* AsMnO6Pd in C2/c, monoclinic: r2SCAN+U and HSE06 low-frequency dielectric constant 14